[PBE] ScZr₃Si₄(100) in Imm2, 5.7 Å slab: work function = 3.9 eV
[PBEsol] WC-type TaC(112̄0), 6.1 Å slab: work function = 3.7 eV; vs experiment: TaC (Fm-3m): work function = 3.8 eV
[LDA] RhAl3 in P4/mmm, (110) surface, 8.0 Å film: work function = 4.7 eV
[LDA] ordered Zr₀.₅Ti₀.₅Se₂, antimony incorporated on the selenium sublattice (next to 2 Ti and 1 Zr) in a sheet, 1-in-24 replacement: work function = 5.6 eV
[PBEsol] tetragonal SnP(100), 5.7 Å slab: work function = 4.8 eV
[PBEsol] RuFe₂Ni(110) in P4/mmm, 8.4 Å slab (remark: doubtful: the cells may differ in a second way, such as a distortion that only some of them made, so their differences needn't come from the stated change): work function = 4.7 eV
[PBEsol] PdNiGe₂(100) in Pmn2₁, 7.0 Å slab: work function = 4.6 eV
[PBE] ZrNbN₂(112̄0) in P6̄m2, 4.6 Å slab: work function = 3.7 eV
[PBE] LiZn, (111) film, about 11 Å thick, with Cu for the outermost Li: work function = 4.3 eV
[r²SCAN] Cu₂TlTe₂(100) in I4/mmm, 3.9 Å slab: work function = 5.1 eV
[PBEsol+D3(BJ)] Au(110), 17.3 Å slab: work function = 5.1 eV; vs experiment: work function = 5.2 eV (fcc, single crystal, (110) face)
[RPBE] ScVAl₂(110) in Pmmm, 6.9 Å slab: work function = 3.8 eV
[PBE] Co3NiB2 in Fmm2, (110) surface, 7.2 Å film: work function = 4.7 eV
[HSE06] ordered GeSe₀.₇₅S₀.₂₅, arsenic incorporated on the sulfur sublattice in a sheet, 1-in-4 replacement: work function = 4.8 eV
[PBE] NbW(010) in Cmme, 9.2 Å slab: work function = 4.6 eV
[PBE+rVV10L] clinocervantite (SbO₂), (001) surface plane, 11.8 Å slab: work function = 5.3 eV
[PBE] LaPd₂Al₂(100) in P4/nmm, 6.6 Å slab: work function = 3.7 eV
[r²SCAN] HfZrTaSe6, sheet: work function = 5.0 eV
[vdW-DF2] TiTa₂Si₆(001) in C222, 19.7 Å slab: work function = 4.0 eV
[r²SCAN] B20 PtAl in P213, (001) surface, 7.4 Å film: work function = 4.6 eV
[PBE+D3(BJ)] orthorhombic Ta₂NiSe₅, atomically thin sheet, 2 monolayers: work function = 4.9 eV
[r²SCAN] Co₃Pd(100) in Imm2, 5.1 Å slab: work function = 4.4 eV
[PBE+D3(BJ)] TiSSe in P3m1, atomically thin sheet, 2 monolayers (remark: doubtful): work function = 5.4 eV
[LDA] RuO₂, (100) thin film, roughly 9 Å in thickness, outermost O sites occupied by Se: work function = 5.2 eV